Relaxed structures from a DFT study of Ca on W's site in free-standing monolayer 2H-WS2

They can include metastable forms and reference structures, such as a clean host or a free molecule. Learned potentials proposed many of the starting structures, and made any amorphous part.

A slab (CaS72W35, charge -2), relaxed in HSE06:
108
Lattice="18.9535 0 0 -9.4768 16.4142 0 0 0 19" pbc="T T F"
S 6.322 1.826 7.943
S 9.477 1.826 7.942
S 12.632 1.826 7.943
S 0 2.072 7.916
S 4.742 4.563 7.943
S 7.899 4.56 7.942
S 11.055 4.56 7.942
S 14.212 4.562 7.943
S -1.599 4.655 7.936
S 1.6 4.655 7.936
S -3.162 7.322 7.935
S 0 7.337 7.933
S 3.163 7.322 7.935
S 6.32 7.294 7.942
S 9.477 7.293 7.942
S 12.634 7.294 7.942
S -4.718 10.016 7.935
S -1.572 10.036 7.934
S 1.572 10.036 7.934
S 4.718 10.016 7.935
S 7.897 10.026 7.943
S 11.058 10.026 7.943
S -6.248 12.703 7.936
S -3.124 12.747 7.933
S 3.124 12.747 7.933
S 6.249 12.703 7.937
S 0 12.758 7.934
S -7.683 15.38 7.916
S 7.683 15.38 7.916
S -4.647 15.473 7.936
S -1.555 15.493 7.935
S 1.555 15.493 7.935
S 4.647 15.473 7.936
S 3.142 1.814 7.97
S 15.813 1.813 7.971
S 9.477 12.784 7.969
Ca 0 0 9.5
W 4.737 2.735 9.499
W 7.9 2.738 9.499
W 11.055 2.738 9.499
W 14.217 2.735 9.5
W -1.583 2.858 9.5
W 1.584 2.857 9.5
W -3.175 5.518 9.5
W 0 5.54 9.5
W 3.176 5.518 9.499
W 6.32 5.472 9.499
W 9.477 5.471 9.499
W 12.634 5.472 9.499
W -4.735 8.21 9.499
W -1.579 8.228 9.499
W 1.58 8.228 9.499
W 4.735 8.21 9.499
W 7.898 8.204 9.499
W 11.056 8.204 9.499
W -6.286 10.906 9.499
W -3.141 10.933 9.499
W 0 10.943 9.499
W 3.141 10.933 9.499
W 6.286 10.906 9.5
W 9.477 10.944 9.5
W -7.8 13.615 9.5
W -4.68 13.645 9.5
W 4.68 13.645 9.5
W 7.801 13.614 9.5
W -1.562 13.668 9.499
W 1.562 13.668 9.499
W -6.213 16.357 9.5
W -3.11 16.406 9.499
W 0 16.411 9.499
W 3.111 16.406 9.5
W 6.212 16.356 9.5
S 3.142 1.814 11.029
S 15.813 1.813 11.029
S 9.477 12.783 11.031
S 6.323 1.826 11.056
S 9.477 1.826 11.057
S 12.632 1.826 11.056
S 0 2.072 11.084
S 4.742 4.563 11.056
S 7.899 4.561 11.056
S 11.055 4.561 11.056
S 14.212 4.563 11.056
S -1.6 4.655 11.064
S 1.6 4.655 11.064
S -3.162 7.322 11.064
S 0 7.337 11.066
S 3.163 7.322 11.064
S 6.32 7.294 11.057
S 9.477 7.293 11.057
S 12.634 7.294 11.057
S -4.718 10.015 11.064
S -1.572 10.036 11.064
S 1.572 10.036 11.064
S 4.718 10.015 11.064
S 7.897 10.025 11.056
S 11.057 10.026 11.056
S -6.248 12.703 11.063
S -3.124 12.747 11.066
S 3.124 12.746 11.066
S 6.248 12.703 11.063
S 0 12.758 11.064
S -7.683 15.38 11.084
S 7.683 15.38 11.084
S -4.646 15.473 11.063
S -1.555 15.493 11.064
S 1.555 15.493 11.064
S 4.646 15.473 11.064

A slab (CaS72W35, charge +2), relaxed in rev-vdW-DF2:
108
Lattice="19.0394 0 0 -9.5197 16.4886 0 0 0 19" pbc="T T F"
S 6.353 1.84 7.925
S 9.52 1.839 7.919
S 12.687 1.84 7.924
S 0 2.087 7.901
S 4.77 4.582 7.925
S 7.936 4.582 7.926
S 11.103 4.582 7.925
S 14.27 4.582 7.924
S -1.61 4.691 7.91
S 1.611 4.69 7.911
S 6.352 7.325 7.92
S 9.52 7.324 7.926
S 12.687 7.325 7.919
S -3.181 7.354 7.921
S 0 7.37 7.918
S 3.182 7.354 7.921
S -4.741 10.056 7.921
S -1.579 10.08 7.917
S 1.58 10.08 7.917
S 4.742 10.056 7.921
S 7.937 10.067 7.925
S 11.103 10.067 7.925
S -6.262 12.748 7.911
S 6.263 12.749 7.911
S -3.136 12.803 7.918
S 0 12.816 7.917
S 3.137 12.803 7.918
S -7.711 15.444 7.901
S 7.713 15.445 7.901
S -4.652 15.538 7.91
S 4.652 15.538 7.91
S -1.56 15.567 7.92
S 1.56 15.567 7.92
S 3.146 1.816 7.955
S 15.894 1.816 7.954
S 9.52 12.857 7.955
Ca 0.001 -0.001 9.495
W 6.393 0.003 9.503
W 9.52 0.008 9.503
W 12.647 0.003 9.502
W 4.757 2.746 9.503
W 7.94 2.749 9.503
W 11.1 2.749 9.502
W 14.283 2.746 9.502
W -1.589 2.902 9.501
W 1.59 2.902 9.502
W 3.199 5.534 9.503
W 6.351 5.501 9.503
W 9.52 5.496 9.503
W 12.689 5.501 9.502
W 15.841 5.534 9.502
W 0 5.559 9.503
W 4.767 8.24 9.503
W 7.931 8.238 9.503
W 11.109 8.238 9.503
W 14.273 8.24 9.503
W -1.589 8.265 9.503
W 1.59 8.265 9.503
W -3.156 10.979 9.503
W 0 10.992 9.503
W 3.156 10.979 9.503
W 6.327 10.951 9.503
W 9.52 10.996 9.503
W 12.713 10.951 9.503
W -7.801 13.661 9.501
W -4.705 13.709 9.502
W -1.566 13.732 9.503
W 1.567 13.732 9.503
W 4.706 13.709 9.502
W 7.801 13.661 9.502
W -6.211 16.414 9.502
W 6.212 16.414 9.501
S 3.145 1.815 11.049
S 15.895 1.816 11.048
S 9.52 12.857 11.048
S 6.353 1.84 11.081
S 9.52 1.839 11.086
S 12.687 1.84 11.08
S 0 2.083 11.098
S 4.77 4.581 11.081
S 7.937 4.582 11.08
S 11.103 4.582 11.08
S 14.27 4.581 11.08
S -1.61 4.689 11.094
S 1.61 4.689 11.094
S 6.352 7.325 11.087
S 9.52 7.324 11.08
S 12.687 7.325 11.086
S -3.181 7.353 11.085
S 0 7.37 11.088
S 3.182 7.354 11.086
S -4.742 10.056 11.085
S -1.579 10.08 11.089
S 1.58 10.08 11.089
S 4.742 10.056 11.085
S 7.937 10.067 11.081
S 11.103 10.067 11.081
S -6.263 12.749 11.094
S 6.264 12.749 11.094
S -3.137 12.803 11.088
S 0 12.816 11.089
S 3.137 12.803 11.088
S -7.715 15.447 11.099
S 7.716 15.447 11.098
S -4.653 15.538 11.094
S 4.654 15.538 11.093
S -1.56 15.567 11.085
S 1.561 15.567 11.085

A slab (CaS72W35, charge +1, net moment 1 μB), relaxed in rev-vdW-DF2:
108
Lattice="19.0394 0 0 -9.5197 16.4886 0 0 0 19" pbc="T T F"
S 3.167 1.827 7.946
S 6.357 1.839 7.925
S 9.52 1.839 7.922
S 12.689 1.84 7.927
S -0.004 2.072 7.901
S 4.77 4.586 7.924
S 7.939 4.583 7.925
S 11.104 4.582 7.926
S 14.272 4.583 7.925
S -1.609 4.685 7.913
S 1.611 4.673 7.919
S 6.352 7.325 7.922
S 9.52 7.326 7.926
S 12.689 7.326 7.923
S -3.18 7.353 7.922
S 0 7.368 7.918
S 3.18 7.352 7.919
S -4.742 10.058 7.922
S -1.58 10.08 7.919
S 1.578 10.078 7.918
S 4.74 10.054 7.921
S 7.939 10.071 7.927
S 11.104 10.07 7.925
S 6.258 12.747 7.909
S -6.264 12.752 7.912
S -3.138 12.805 7.918
S -0.002 12.817 7.919
S 3.134 12.802 7.919
S -7.724 15.447 7.9
S 7.704 15.44 7.898
S -4.666 15.546 7.919
S 4.649 15.536 7.91
S -1.562 15.567 7.919
S 1.558 15.566 7.92
S 15.892 1.807 7.958
S 9.513 12.864 7.96
W 6.394 0.001 9.502
W 9.518 0.006 9.503
W 12.645 0 9.502
W 11.102 2.749 9.503
W 14.286 2.749 9.502
W 4.766 2.752 9.502
W 7.939 2.752 9.502
W -1.577 2.891 9.501
W 1.601 2.866 9.501
W 3.198 5.537 9.502
W 6.353 5.499 9.502
W 9.521 5.497 9.503
W 12.69 5.499 9.503
W 15.843 5.534 9.503
W -0.001 5.559 9.502
W 4.763 8.24 9.502
W 7.932 8.241 9.503
W 11.107 8.241 9.503
W 14.277 8.243 9.503
W -1.588 8.264 9.503
W 1.588 8.262 9.503
W -6.326 10.954 9.503
W -3.156 10.981 9.503
W 0 10.992 9.503
W 3.155 10.978 9.503
W 6.322 10.951 9.502
W 9.523 11 9.502
W -7.798 13.676 9.501
W -4.706 13.708 9.502
W -1.57 13.734 9.503
W 1.565 13.732 9.503
W 4.703 13.708 9.502
W 7.792 13.66 9.501
W -6.233 16.443 9.501
W 6.206 16.412 9.501
Ca 9.515 16.483 9.497
S 15.893 1.807 11.045
S 9.513 12.865 11.043
S 3.167 1.826 11.056
S 6.356 1.839 11.079
S 9.52 1.839 11.083
S 12.69 1.84 11.078
S -0.004 2.07 11.099
S 4.77 4.586 11.08
S 7.938 4.583 11.08
S 11.104 4.582 11.079
S 14.273 4.582 11.08
S -1.608 4.683 11.09
S 1.611 4.672 11.084
S 6.352 7.325 11.083
S 9.52 7.327 11.079
S 12.689 7.326 11.083
S -3.18 7.352 11.084
S 0.001 7.367 11.087
S 3.18 7.351 11.085
S -4.742 10.058 11.084
S -1.58 10.08 11.087
S 1.579 10.078 11.087
S 4.74 10.055 11.084
S 7.939 10.071 11.078
S 11.103 10.071 11.08
S 6.259 12.747 11.094
S -6.265 12.753 11.092
S -3.138 12.805 11.087
S -0.002 12.817 11.087
S 3.134 12.802 11.086
S -7.726 15.448 11.1
S 7.707 15.442 11.102
S -4.667 15.547 11.084
S 4.651 15.536 11.093
S -1.563 15.567 11.086
S 1.558 15.567 11.085

A slab (CaS72W35, net moment 2 μB), relaxed in rev-vdW-DF2:
108
Lattice="19.0394 0 0 -9.5197 16.4886 0 0 0 19" pbc="T T F"
S 6.352 1.837 7.922
S 9.52 1.837 7.919
S 12.688 1.837 7.922
S 0 2.076 7.899
S 4.767 4.582 7.922
S 7.936 4.582 7.922
S 11.104 4.582 7.922
S 14.273 4.582 7.922
S -1.609 4.681 7.913
S 1.609 4.68 7.913
S 6.351 7.326 7.92
S 9.52 7.325 7.922
S 12.689 7.326 7.919
S -3.18 7.354 7.915
S 0 7.369 7.913
S 3.18 7.354 7.916
S -4.741 10.058 7.915
S -1.58 10.08 7.914
S 1.58 10.08 7.914
S 4.741 10.058 7.916
S 7.935 10.069 7.922
S 11.105 10.069 7.922
S -6.271 12.755 7.913
S -3.138 12.804 7.913
S 0 12.817 7.914
S 3.138 12.804 7.914
S 6.271 12.755 7.914
S -7.721 15.45 7.899
S -4.662 15.542 7.913
S 4.662 15.542 7.913
S 7.721 15.45 7.9
S -1.561 15.566 7.915
S 1.561 15.566 7.916
S 3.153 1.82 7.952
S 15.888 1.819 7.953
S 9.52 12.849 7.953
Ca 0 0 9.502
W 9.52 0.002 9.497
W 4.76 2.748 9.498
W 14.28 2.748 9.498
W 7.937 2.75 9.497
W 11.103 2.75 9.497
W -1.588 2.883 9.499
W 1.589 2.882 9.499
W -3.196 5.539 9.498
W 3.195 5.539 9.498
W 6.35 5.498 9.498
W 9.52 5.496 9.497
W 12.69 5.498 9.497
W 0 5.561 9.498
W 4.761 8.243 9.498
W 7.933 8.24 9.498
W 11.106 8.24 9.497
W 14.278 8.243 9.497
W -1.588 8.264 9.497
W 1.588 8.264 9.497
W -6.321 10.952 9.498
W -3.157 10.981 9.497
W 0 10.992 9.497
W 3.157 10.981 9.497
W 6.321 10.952 9.498
W 9.52 10.992 9.498
W -7.818 13.671 9.499
W -4.703 13.708 9.498
W -1.569 13.732 9.497
W 1.569 13.732 9.497
W 4.703 13.708 9.498
W 7.818 13.671 9.5
W -6.229 16.424 9.499
W 6.229 16.423 9.5
W -3.125 16.487 9.498
W 3.125 16.487 9.498
S 3.153 1.82 11.045
S 15.887 1.82 11.045
S 9.52 12.848 11.045
S 6.353 1.837 11.073
S 9.52 1.837 11.075
S 12.687 1.837 11.074
S 0 2.079 11.1
S 4.767 4.583 11.074
S 7.936 4.582 11.073
S 11.104 4.582 11.073
S 14.273 4.583 11.073
S -1.609 4.682 11.083
S 1.609 4.681 11.083
S 6.351 7.326 11.076
S 9.52 7.325 11.073
S 12.689 7.326 11.075
S -3.18 7.354 11.079
S 0 7.37 11.081
S 3.179 7.354 11.079
S -4.741 10.058 11.079
S -1.58 10.08 11.08
S 1.579 10.08 11.08
S 4.741 10.058 11.08
S 7.934 10.069 11.074
S 11.105 10.069 11.073
S -6.27 12.754 11.083
S -3.137 12.804 11.081
S 0 12.816 11.08
S 3.137 12.804 11.082
S 6.27 12.754 11.084
S -7.719 15.449 11.101
S 7.72 15.449 11.101
S -4.661 15.541 11.083
S 4.66 15.541 11.084
S -1.561 15.565 11.079
S 1.561 15.565 11.079

A slab (CaS72W35, charge -1, net moment 1 μB), relaxed in rev-vdW-DF2:
108
Lattice="19.0394 0 0 -9.5197 16.4886 0 0 0 19" pbc="T T F"
S 6.347 1.835 7.926
S 9.518 1.836 7.923
S 12.683 1.836 7.924
S 15.866 1.833 7.941
S 0.003 2.061 7.901
S 4.762 4.581 7.924
S 7.932 4.581 7.925
S 11.101 4.583 7.923
S 14.271 4.587 7.924
S -1.609 4.661 7.923
S 1.605 4.677 7.914
S 6.348 7.327 7.924
S 9.518 7.328 7.925
S 12.689 7.328 7.923
S -3.177 7.35 7.916
S -0.001 7.365 7.915
S 3.177 7.353 7.918
S -4.738 10.056 7.917
S -1.577 10.078 7.916
S 1.581 10.08 7.916
S 4.741 10.061 7.918
S 7.933 10.074 7.924
S 11.104 10.074 7.926
S -6.264 12.753 7.913
S -3.133 12.801 7.916
S 0.004 12.816 7.916
S 3.141 12.807 7.915
S 6.273 12.76 7.915
S -7.707 15.442 7.895
S -4.657 15.536 7.912
S 7.738 15.456 7.902
S -1.558 15.564 7.917
S 1.566 15.565 7.916
S 4.679 15.552 7.923
S 3.146 1.81 7.959
S 9.525 12.857 7.958
W 9.523 -0.001 9.499
W 4.753 2.747 9.5
W 7.933 2.749 9.499
W -1.608 2.843 9.5
W 11.101 2.752 9.499
W 14.274 2.751 9.499
W 1.569 2.876 9.5
W -3.193 5.539 9.499
W 3.191 5.538 9.5
W 6.346 5.497 9.499
W 9.517 5.497 9.499
W 12.687 5.499 9.499
W 0.001 5.559 9.499
W -4.757 8.242 9.499
W 4.758 8.246 9.499
W 7.932 8.244 9.499
W 11.106 8.243 9.499
W -1.587 8.261 9.499
W 1.586 8.263 9.499
W -6.315 10.953 9.499
W -3.154 10.978 9.499
W 0.002 10.992 9.498
W 3.157 10.984 9.499
W 6.32 10.956 9.499
W 9.517 10.998 9.5
W -7.81 13.667 9.5
W -4.698 13.705 9.499
W -1.565 13.73 9.499
W 1.572 13.733 9.499
W 4.707 13.708 9.499
W 7.816 13.692 9.5
W -6.22 16.417 9.5
Ca -9.504 16.481 9.5
W -3.123 16.481 9.499
W 3.126 16.484 9.499
W 6.255 16.46 9.5
S 3.147 1.81 11.041
S 9.525 12.857 11.042
S 6.347 1.835 11.073
S 9.518 1.836 11.075
S 12.683 1.836 11.074
S 15.866 1.833 11.058
S 0.003 2.062 11.099
S 4.762 4.581 11.075
S 7.933 4.581 11.074
S 11.101 4.583 11.075
S 14.271 4.587 11.074
S -1.609 4.662 11.076
S 1.605 4.677 11.085
S 6.348 7.327 11.075
S 9.519 7.328 11.074
S 12.689 7.328 11.075
S -3.177 7.351 11.082
S -0.001 7.366 11.083
S 3.177 7.353 11.08
S -4.738 10.056 11.081
S -1.577 10.078 11.081
S 1.58 10.08 11.081
S 4.74 10.061 11.08
S 7.933 10.074 11.075
S 11.104 10.074 11.073
S -6.264 12.753 11.086
S -3.133 12.801 11.082
S 0.004 12.816 11.081
S 3.141 12.807 11.083
S 6.272 12.76 11.084
S -7.707 15.442 11.105
S -4.656 15.536 11.086
S 7.737 15.456 11.098
S -1.558 15.563 11.08
S 1.566 15.565 11.082
S 4.679 15.552 11.075

A slab (CaS72W35, charge -2), relaxed in rev-vdW-DF2:
108
Lattice="19.0394 0 0 -9.5197 16.4886 0 0 0 19" pbc="T T F"
S 6.35 1.833 7.925
S 9.52 1.833 7.923
S 12.69 1.833 7.924
S 0 2.067 7.901
S 4.762 4.583 7.925
S 7.934 4.581 7.923
S 11.105 4.581 7.923
S 14.277 4.582 7.924
S -1.606 4.671 7.917
S 1.606 4.671 7.918
S 6.347 7.328 7.923
S 9.52 7.327 7.923
S 12.692 7.328 7.923
S -3.176 7.354 7.916
S 0 7.368 7.914
S 3.176 7.354 7.916
S -4.739 10.061 7.916
S -1.579 10.081 7.915
S 1.579 10.081 7.916
S 4.739 10.061 7.916
S 7.932 10.073 7.925
S 11.107 10.073 7.925
S -6.278 12.763 7.918
S -3.139 12.805 7.914
S 0 12.816 7.915
S 3.139 12.805 7.914
S 6.278 12.763 7.918
S -7.729 15.455 7.9
S -4.672 15.544 7.917
S 4.671 15.544 7.918
S 7.73 15.455 7.901
S -1.563 15.562 7.916
S 1.563 15.562 7.916
S 3.156 1.821 7.952
S 15.886 1.821 7.952
S 9.52 12.845 7.952
Ca 0 0 9.5
W 4.757 2.747 9.498
W 7.935 2.749 9.498
W 11.105 2.749 9.497
W 14.283 2.746 9.498
W -1.589 2.864 9.499
W 1.59 2.862 9.5
W -3.189 5.542 9.498
W 3.189 5.542 9.498
W 6.348 5.497 9.498
W 9.52 5.496 9.497
W 12.692 5.497 9.497
W 0 5.562 9.498
W -4.756 8.247 9.498
W 4.756 8.247 9.498
W 7.933 8.243 9.498
W 11.107 8.242 9.498
W -1.586 8.265 9.498
W 1.586 8.265 9.498
W -6.315 10.956 9.498
W -3.156 10.982 9.498
W 0 10.993 9.498
W 3.156 10.983 9.498
W 6.315 10.956 9.498
W 9.52 10.995 9.498
W -7.836 13.681 9.5
W -4.703 13.708 9.498
W -1.569 13.73 9.498
W 1.569 13.73 9.498
W 4.703 13.708 9.498
W 7.836 13.68 9.5
W -6.245 16.434 9.5
W 6.246 16.433 9.5
W -3.126 16.479 9.498
W 0 16.484 9.498
W 3.126 16.48 9.498
S 3.157 1.822 11.047
S 15.884 1.822 11.046
S 9.52 12.844 11.047
S 6.35 1.833 11.072
S 9.52 1.833 11.072
S 12.69 1.833 11.072
S 0 2.068 11.099
S 4.763 4.583 11.072
S 7.934 4.581 11.072
S 11.105 4.581 11.072
S 14.277 4.582 11.072
S -1.606 4.673 11.08
S 1.606 4.672 11.08
S 6.348 7.328 11.072
S 9.52 7.327 11.072
S 12.692 7.327 11.072
S -3.176 7.354 11.08
S 0 7.368 11.082
S 3.176 7.354 11.08
S -4.739 10.061 11.08
S -1.579 10.081 11.08
S 1.579 10.081 11.08
S 4.739 10.061 11.08
S 7.932 10.073 11.072
S 11.107 10.072 11.071
S -6.277 12.762 11.08
S -3.139 12.804 11.082
S 0 12.816 11.08
S 3.138 12.804 11.082
S 6.277 12.762 11.08
S -7.728 15.454 11.1
S -4.671 15.543 11.08
S 4.67 15.543 11.08
S 7.729 15.455 11.099
S -1.563 15.562 11.08
S 1.563 15.562 11.08
